ordered ReS0.5Se0.5Te in P-1; HSE06+D3(BJ) (remark: doubtful: it includes the strain energy of another functional's geometry); formation energy -0.4 eV per atom
(010)-oriented ordered In$_{0.2}$Ga$_{0.8}$Sb surface in #44, thickness t = 10.9 Å; r2SCAN meta-GGA; electron affinity 4.0 eV
intermetallic La$_{2}$RhAu$_{3}$Zn$_{4}$ in #115, neutral point defect La$_{Au}$ (4-fold site), 30-site supercell; DFT (PBEsol); density of states within about 0.4 eV of the Fermi level 0.606 states/eV per atom
indium titanium oxide (In$_{2}$Ti$_{2}$O$_{7}$) in #12, (110) face, thickness t = 5.2 Å; r2SCAN meta-GGA; surface energy 1.0 J/m²
TaPd in P4/mmm, (110) surface, 9.8 Å film; r2SCAN meta-GGA; mean distance to the nearest neighbour 2.748 Å; distance between the film's outermost nuclei 7.783 Å; shortest distance between two atoms 2.720 Å
(100)-oriented intermetallic MgHf$_{2}$In$_{3}$ surface in #65, thickness t = 4.2 Å; PET-OMAD-S (machine-learned potential); surface energy 1.4 J/m²
orthorhombic CdP$_{2}$; DFT-LDA; calculated widest gap near the Fermi level 1.323 eV; calculated gap between filled and empty levels 1.323 eV; vs expt.: CdP2 (phase not stated): band gap 1.93 eV (approximate)
Cd3Zn3S5Se in P1, neutral Se interstitial, 24-atom cell; PBE0; calculated widest gap near the Fermi level 2.883 eV; calculated gap between filled and empty levels 2.883 eV